Calculated properties

DFT-LDA run on rock-salt CdS (space group Fm-3m), at 3 GPa (remark: doubtful: it includes the strain energy of another functional's geometry) finished: enthalpy relative to the wurtzite structure = -13.09 meV/atom
PET-MAD-S 1.6 (machine-learned potential) run on aluminum nitride (space group P6̄m2), under 3 GPa finished: enthalpy relative to the wurtzite structure = 722.1 meV/atom